First-principles data

We ran a collision-limit estimate on PBE0-D3(BJ) with Lindemann falloff on the gas-phase reaction CH3N(CH3)CHO → CH3N(CH2)CHO + H (remark: not checked against measurements) and found that its log10(k_max / s⁻¹) at 300 °C in 100 Pa N2, with k_max an upper bound on the rate constant is -17.4.